Computed values

GaAlO3 [I4/mcm]
functional: DFT-PBEsol
CBM effective mass: 0.16 mₑ

CdSb4Te7 [P-3m1]
functional: rVV10
average volume per atom: 33 Å³ per atom

Mg10TlIn [C2]
functional: LDA (VWN)
near-Fermi-level density of states (DOS, window half-width ≈ 0.4 eV): 0.400 states/eV per atom

ordered W0.5Mo0.5O3, 2D sheet, uniaxially strained by -2.4% along a shortest lattice vector
functional: DFT (r2SCAN)
remark: doubtful
conduction band minimum below the vacuum level: 6.9 eV

BaZrO3 [I4/mcm]
functional: DFT-PBEsol
remark: doubtful
direction-averaged hole mass mh (harmonic mean): 3.342 mₑ

ordered Ta0.25Nb0.75P [C2], [100] axis strained uniaxially by -1%
functional: DFT-PBEsol
lattice parameter a: 4.647 Å
cell parameter along the b axis: 11.35 Å
length of lattice vector c: 4.690 Å
mass per unit volume: 7.836 g/cm^3
mean nearest-neighbour (NN) spacing: 2.506 Å
shortest bond length from Ta to its first coordination sphere: 2.505 Å

Ti2TaNbRu4 [P4/mmm], uniaxial ε_[110] = +2%, ε⊥ = 0
functional: DFT-PBE
remark: doubtful
near-Fermi-level density of states (DOS, window half-width ≈ 0.2 eV): 0.901 states/eV per atom

BaCaZrTiO6 [F-43m]
functional: DFT-PBEsol
mass per unit volume: 5.231 g/cm^3
mean nearest-neighbour (NN) spacing: 2.147 Å
lattice parameter a: 8.061 Å
⟨dNN⟩ (Ca site, 12-fold coordination): 2.851 Å